pristine p(2×2)-reconstructed Si(100) with buckled dimers, surface Si atom (bonded to 3 Si, and to Si of the adsorbate; 0.3 Å below the adsorbate-free surface's top heavy atom) beside reacted trisilylamine (split into H8NSi3 (on Si) and H (on Si)), adsorbed at an areal density of 0.85/nm²; r2SCAN+rVV10 (remark: other products may be lower); shortest bond length Si-Si 2.36 Å; longest bond length Si-Si 2.41 Å; bond length Si-Si (to the adsorbate) 2.33 Å